Calculated properties

optB88-vdW//rev-vdW-DF2 gives cyclo[CH(O)CH2CH2CHCHCH]* → chd* + O* on Ru(10-11) (chd: 1,3-cyclohexadiene) (remark: the same calculation in rev-vdW-DF2 missed its lab check) a barrier height from the adsorbed reactant to the transition state of 0.45 eV.
optB88-vdW//rev-vdW-DF2 gives the splitting of surface-bound MoO into adsorbed molybdenum and oxygen atoms on Mo(110) (remark: the same calculation in rev-vdW-DF2 missed its lab check) a barrier height from the adsorbed reactant to the transition state of 0.16 eV.